Simulation summary

compound, symmetry, system, functional, "maximum minus minimum axial CTE (300–1000 K, uMLIP MD) [10⁻⁶/K]"
Hf24In7Ga8B24, "P321, trigonal", temperature: 1000, PET-MAD, 1.5